Calculations on a Zn atom (bonded to 4 O; 2.47 Å from the defect) at interstitial H (charge -1; as H on metal; nearest metals Zn at 1.6 Å, In at 2.0 Å, Zn at 2.5 Å, Zn at 2.5 Å and Ga at 3.0 Å) in amorphous InGaZnO<sub>4</sub> (a-InGaZnO<sub>4</sub>) with r2SCAN (remark: such values missed their lab check; a learned potential made the glass; usually not the lowest form at this charge) yield a quadrupole coupling C_Q of ⁶⁷Zn of 18.5 MHz and a field-gradient asymmetry η of 0.53.